r2SCAN+rVV10 predicts that TmSI [Pmmn] has a m_h* along a of 0.51 m_e, a m*_h,∥c of 0.86 m_e and a m_h* (∥ b) of 1.2 m_e.
DFT-r2SCAN gives LiNbO₃ [C2/c, no. 15] a hole band mass in a direction inclined at 3° to [001] of 2.3 m_e, a m_h* (∥ b) of 4.5 m_e and a hole effective mass m_h* at 3° from the (100) normal of 4.9 m_e.
r2SCAN+rVV10 gives LaAgTe₂ [P2/m, no. 10] a hole effective mass m_h* at 12° from the (100) normal of 0.55 m_e and a hole mass m_h (⊥ to that direction) of 1.2 m_e.
r2SCAN+U predicts that Li₂CrVO₄ [P2/m, no. 10] has a hole eff. mass (12° from a) of 1.6 m_e, a m_h* (∥ b) of 4.3 m_e and a m_h at 12° to the (001) plane normal of 7.4 m_e.
r2SCAN+rVV10 gives Zn₂(TeO₃)Cl₂ [Pccn, no. 56] a m*_h,∥c of 1.2 m_e, a m_h* (∥ b) of 5.3 m_e and a m_h* along a of 7.0 m_e.
r2SCAN+U gives YbCo₄O₈ [C2/m, no. 12] a hole eff. mass (14° from a) of 1.6 m_e, a m_h* (∥ b) of 3.2 m_e and a m_h at 14° to the (001) plane normal of 12 m_e.
DFT-r2SCAN gives Bi₇ScTi₆O₂₄ [P1, no. 1] a hole effective mass at 8° from the b axis of 2.5 m_e and a hole eff. mass (8° from a) of 8.7 m_e.
r2SCAN+rVV10 predicts that Au₂HfTe₃ [C2/m, no. 12] has a m_h* (∥ b) of 0.21 m_e, a hole effective mass at 25° from [101] of 0.75 m_e and a hole effective mass at 25° from [10−1] of 3.3 m_e.
r2SCAN+rVV10 predicts that C₈H₁₂N₂NiO₄S₂ [P2₁, no. 4] has a m_h at 8° to the (001) plane normal of 3.3 m_e, a m_h* (∥ b) of 3.8 m_e and a hole eff. mass (8° from a) of 14 m_e.
r2SCAN+rVV10 predicts that Ba₂GeAs₂ [P2₁/c, no. 14] has a hole effective mass m_h* at 7° from the (100) normal of 0.58 m_e, a hole band mass in a direction inclined at 7° to [001] of 1.2 m_e and a m_h* (∥ b) of 1.3 m_e.
DFT-r2SCAN gives K₅NpO₆ [C2/m, no. 12] a hole eff. mass (10° from a) of 7.4 m_e, a m_h* (∥ b) of 7.5 m_e and a m_h at 10° to the (001) plane normal of 22 m_e.
DFT-r2SCAN predicts that K₂Li₄AsP [Pmm2, no. 25] has a m_h* along a of 0.26 m_e, a m_h* (∥ b) of 1.0 m_e and a m*_h,∥c of 24 m_e.